Simulation summary

amorphous InGaZnO4, O atom (bonded to 1 In, 2 Ga and 1 Zn; 2.49 Å from the defect) at an O vacancy holding one H (charge -1; as H on metal; the missing O was bonded to 2 Ga and 1 Zn; nearest metals In at 2.0 Å, In at 2.1 Å, In at 2.4 Å, Ga at 2.8 Å and Ga at 3.5 Å)
functional: r2SCAN
remark: not checked against measurements; a learned potential made the glass; it may ionize in a larger cell; metals trap two of the electrons, and in HSE06 such forms are almost never as stable as charge +1; without the cell's charged background, about 0.2 eV higher per unit of positive charge; with the core hole its sign may differ
ΔEB(O 1s, initial state) with respect to the pristine-film O average: -0.25 eV
O 1s BE shift (initial state only, same atom, defective minus pristine): -0.58 eV